Computed values

At the HSE06+SOC level, electrons in B-V2O5 (C2/c) shows a thermopower S with 1e+18 carriers/cm³ at 900 K of -758 μV K⁻¹, a thermopower S with 1e+19 carriers/cm³ at 900 K of -560 μV K⁻¹, a thermopower S with 1e+20 carriers/cm³ at 900 K of -363 μV K⁻¹ and a thermopower S with 1e+21 carriers/cm³ at 900 K of -173 μV K⁻¹. According to r2SCAN+U, Mg2NiO4 (Imma, #74) has a per cent change in a-axis length for a unit-cell volume change of 1 per cent of 0.31, a per cent change in b-axis length for a unit-cell volume change of 1 per cent of 0.39 and a per cent change in c-axis length for a unit-cell volume change of 1 per cent of 0.30. According to r2SCAN, NiGe2 (Fm-3m, #225) has an electron–phonon coupling constant λ of 0.40, a partial λ of the lowest three phonon branches relative to λ_tot of 57 %, a Tc of 0.24 K, a superconducting critical temperature Tc (anisotropic calculation) of 0.40 K, a McMillan Tc of 0.28 K and a superconducting transition temperature from the Allen–Dynes formula of 0.29 K. At the r2SCAN level, gamma-MoC (remark: without LO-TO splitting) shows a maximum zone-center phonon frequency (no LO-TO splitting) of 605 cm⁻¹. At the r2SCAN+U level, AgFeV2O7 (P-1, #2) shows an ω_max of 1034 cm⁻¹, a highest longitudinal-optic mode frequency at the Brillouin zone centre of 1026 cm⁻¹, an average phonon frequency of 367 cm⁻¹, a Debye temperature from the first moment of the phonon density of states of 704 K, a largest phonon band gap of 162 cm⁻¹ and a phonon zero-point energy EZP of 68.2 meV atom⁻¹. According to r2SCAN, FePS (Pmn21) (at 600 K) (remark: metallic, and in good metals electrons carry most of the heat; the lattice part leaves out scattering by electrons, so may be too high) has a lattice contribution to the thermal conductivity parallel to a of 18 W/m·K, a lattice thermal conductivity along the b axis of 22 W/m·K and a lattice thermal conductivity κl in the c direction of 20 W/m·K. At the r2SCAN+SOC level, electrons in Cu2HgSnTe2Se2 (C2) (remark: The undoped crystal's own electrons and holes change the coefficient by 10 μV/K or more up to 10¹⁹ per cm³ at 300 K, up to 10¹⁹ at 600 K and up to 10²⁰ at 900 K, and the second set's often at heavier doping and lower temperature too. Those values hang on the overlap, and on giving electrons and holes the same relaxation time. r2SCAN can close a real gap. HSE06 gives these bands a gap of 0.27 eV) shows a thermopower S with 1e+18 carriers/cm³ at 300 K of -71 μV K⁻¹, a thermopower S with 1e+19 carriers/cm³ at 300 K of -98 μV K⁻¹ and a thermopower S with 1e+20 carriers/cm³ at 300 K of -51 μV K⁻¹. At the PBEsol+SOC level, BaCuIn2Sn (I4mm, #107) shows an energy below which phonons contribute half of the electrical resistivity at 77 K of 9.0 meV. At the r2SCAN+rVV10 level, Ba6TeS5 (C2/m, #12) shows a mean on-site force constant Φii of Ba of 70 N/m, a mean on-site force constant Φii of Te of 78 N/m and a mean on-site force constant Φii of S of 57 N/m. At the r2SCAN level, milotaite (PdSbSe) shows a mean on-site force constant Φii of Pd of 125 N/m, a mean on-site force constant Φii of Sb of 136 N/m and a mean on-site force constant Φii of Se of 102 N/m. At the r2SCAN level, Ba2CdB6O12 (R-3, #148) shows an ω_max of 1537 cm⁻¹, an average phonon frequency of 569 cm⁻¹, a Debye temperature from the first moment of the phonon density of states of 1092 K, a largest phonon band gap of 183 cm⁻¹, a phonon zero-point energy EZP of 105.8 meV atom⁻¹ and a specific heat at constant volume at 298 K of 0.490 J/g·K. According to r2SCAN, Eu2BN2Br (R-3m, #166) has a first moment of the normalized europium partial phonon density of states of 91 cm⁻¹, a first moment of the normalized boron partial phonon density of states of 734 cm⁻¹, a first moment of the normalized nitrogen partial phonon density of states of 499 cm⁻¹ and a first moment of the normalized bromine partial phonon density of states of 94 cm⁻¹. At the r2SCAN+SOC level, electrons in Cu2O3 (Fdd2) (remark: The undoped crystal's own electrons and holes change the coefficient by 10 μV/K or more up to 10¹⁸ per cm³ at 300 K, up to 10²⁰ at 600 K and up to 10²⁰ at 900 K, and the second set's often at heavier doping and lower temperature too. Those values hang on the gap, and on giving electrons and holes the same relaxation time. r2SCAN usually makes a gap too narrow. HSE06 gives these bands a gap of 1.52 eV) shows a thermopower S with 1e+18 carriers/cm³ at 900 K of -237 μV K⁻¹, a thermopower S with 1e+19 carriers/cm³ at 900 K of -238 μV K⁻¹, a thermopower S with 1e+20 carriers/cm³ at 900 K of -243 μV K⁻¹ and a thermopower S with 1e+21 carriers/cm³ at 900 K of -163 μV K⁻¹. According to r2SCAN, SnW2O8 (P2/c, #13) (temp. 600 K) has a frequency at 50% cumulative lattice thermal conductivity for 100 nm grains of 63 cm⁻¹ and a frequency at 90% cumulative lattice thermal conductivity for 100 nm grains of 274 cm⁻¹. According to r2SCAN+rVV10, α-PbO (temp. 300 K) has a median mean free path (MFP) of heat-conducting phonons of 25 nm, a median speed of heat-carrying phonons of 1.9 km s⁻¹ and a thermal-conductivity-weighted median phonon lifetime of 16 ps. At the r2SCAN level, BaBi2Mo4O16 (C2/c, #15) (temp. 300 K) shows a lattice thermal conductivity (kL) of 1.1 W/m·K, a κL (isotopically pure) of 1.1 W/m·K, a lattice thermal conductivity of a polycrystal with 100 nm grains of 1.0 W/m·K, a lattice thermal diffusivity of 0.51 mm²/s, an isochoric volumetric heat capacity of 2.18 MJ/(m³ K) and a heat-capacity-weighted anharmonic linewidth (% of frequency) of 4.4.